Computed values

1. D019 WIr3(10-11) surface [P63/mmc, no. 194], 6.4 Å film: PET-OMat-S (machine-learned potential) surface energy 3.14 J/m²
2. CrCdO6I [P312], (11-20) surface, 10.2 Å film: r²SCAN+rVV10 (remark: not the ground state; doubtful: it includes the strain energy of another functional's geometry) surface energy 0.94 J/m²
3. Pb3 S1 Se3 Sn1(010) surface [Cm, no. 8], 10.6 Å film: GGA-PBEsol surface energy 0.44 J/m²
4. ZrMoGe [Pnma], (100) surface, 7.0 Å film: r²SCAN surface energy 2.77 J/m²